- CrAlZnS₄ (Imma), (110) face, outermost layer half a plane of Zn, subsurface 2 S, from the bulk band edges: HSE IP 6.76 eV
- Co4Si (I4/m), (110) surface, ending in Co over Co and Co and, on the other side, ending in Si over Co: r²SCAN mean surface energy γ 2.28 J m⁻², average isotropic surface stress (positive = tensile) 2.4 N/m
- AlN (P42/mnm), Al vacancy: r2SCAN with HSE06 band edges ZPL energy for electron capture by the -2 charge state 1.72 eV, dFC (electron capture, initial charge state -2) 0.68 eV, mean energy of the phonons coupled to electron capture by a center of charge -2 84 meV, lower bound to the Huang-Rhys S factor for electron capture at a centre in charge state -2 8.1, classical activation energy for non-radiative electron capture by a centre of charge -2 0.40 eV, emission maximum assuming radiative electron capture by a center of charge -2 1.04 eV
- MgS (magnesium sulfide) (R3m), (112̄0) face, outermost layer MgS, subsurface MgS: r²SCAN surface energy σ 0.65 J m⁻²
- WBa₂O₃F₄ (Cc), Hᵢ defect: r2SCAN with HSE06 band edges ZPL (h⁺ capture at q = 0) 4.17 eV, relaxation energy for hole capture in charge state 0 1.17 eV, mean energy of the phonons coupled to hole capture by a centre of charge 0 89 meV, lower limit of the Huang-Rhys parameter for hole capture at q = 0 13.2, classical activation energy for non-radiative capture of a hole by the defect with charge 0 1.93 eV, luminescence peak if a centre of charge 0 captures a hole radiatively 3.01 eV
- Bi₂O₂Te₀.₈₇₅Se₀.₁₂₅ (I4/mmm), randomly substituted solid solution: HSE computed band-gap energy 0.48 eV
- BaMo₃O₁₀ (barium trimolybdate) (P2₁/c), (100) face, outermost layer 2 O, subsurface O: r²SCAN direction-averaged surface stress (tensile positive) 0.3 N/m
- Ba₇FeB₆O₁₈ (P1̄), (100) face, outermost layer Ba, subsurface 2 O, from the bulk band edges: r²SCAN CBM depth below vacuum 3.31 eV
- CuCdVO4 (Cmcm), (100) surface, ending in O over CuCdVO2: r²SCAN empty surface state depth below EC 0.76 eV, direction-averaged surface stress (tensile positive) 1.0 N/m
- columbite magnesium niobate, Hᵢ defect: HSE (+/0) charge transition level above the VBM 4.11 eV, (+/0) charge transition level below the CBM 1.20 eV
- Zr₃Ge (P4₂/n), paired Ge-on-Zr and Zr-on-Ge antisites, charge: 0: r²SCAN energy cost of swapping two nearby atoms 3.03 eV
- GaCdSbS (R3m), (011̄8) face, outermost layer GaSb, subsurface CdS, from the bulk band edges: r2SCAN+rVV10 IP 4.83 eV
- perovskite calcium titanate (Pnma), (100) face, outermost layer 2 O, subsurface Ca, from the bulk band edges: HSE CBM depth below vacuum 3.62 eV
- Al₂Co₃Mo (P4/mmm), (100) face, outermost layer MoAl₂, subsurface 3 Co: r²SCAN workfunction 3.91 eV
- cubic Laves phase Rh₂Sr, (100) face, outermost layer 2 Rh, subsurface Sr: r²SCAN workfunction 3.79 eV
- SrRa₂Se₃ (P3̄m1), Li_Sr defect, in the growth limit that most favours this defect: r2SCAN+rVV10 with HSE06 band edges (remark: further charges may be stable) formation energy E_f of the defect with charge +3 for a Fermi level at the top of the valence band 0.83 eV, formation energy E_f of the defect with charge +2 for a Fermi level at the top of the valence band 1.07 eV, formation energy E_f of the defect with charge +1 for a Fermi level at the top of the valence band 1.60 eV, formation energy E_f of the defect with charge 0 for a Fermi level at the top of the valence band 1.47 eV, formation energy E_f of the defect with charge -1 for a Fermi level at the top of the valence band 2.21 eV
- K2NiF4-type FeSr₂O₄: r²SCAN saturation magnetic polarisation Js 0.49 T, spin polarization at EF 35 %
- Ag2BeGeSe4 (I-4), Ag vacancy, site 2a at 0 0 0: DD-RSH-CAM (0/-) charge transition level above the VBM 0.06 eV, (0/-) charge transition level below the CBM 2.01 eV
- W₂BaTeO₉ (P2₁), hole trapped by its own lattice distortion: r²SCAN E_trap 0.71 eV, energy level above the valence band maximum 1.78 eV, energy cost of the lattice distortion 1.07 eV, hopping energy barrier E_hop 0.16 eV
- δ-bismuth triborate, Oᵢ defect, in the growth limit that most favours this defect: r2SCAN with HSE06 band edges formation energy ΔEf with the Fermi level at the center of the bandgap 4.20 eV
- Gd₀.₇₅Y₁.₂₅Ti₂O₇ (Fd3̄m), randomly substituted solid solution: r²SCAN heat of mixing 0.1 meV/atom, regular solution parameter Ω 0.002 eV per shared site, crystallographic density Dx 5.59 g/cm^3, excess volume relative to Vegard's law 0.0 %
- c-boron nitride, nearest-neighbor Be_B–Hᵢ pair: HSE Eb for Fermi energy at the valence band edge (energy released on pairing) 1.79 eV, Eb for Fermi energy at mid-gap (energy released on pairing) 1.79 eV, Eb for Fermi energy at the conduction band edge (energy released on pairing) -0.30 eV, Eb for neutral pair from neutral constituents (energy released on pairing) 5.72 eV
- SrZnSnP₂O₈ (P1̄), Sb_Sn defect: HSE (+/-) charge transition level above the VBM 2.91 eV, (+/-) charge transition level below the CBM 1.62 eV
- cubic barium fluoride (Fm3̄m), Liᵢ defect: r2SCAN with HSE06 band edges (remark: further charges may be stable) (+/0) charge transition level above the VBM 7.73 eV, (+/0) charge transition level below the CBM 1.03 eV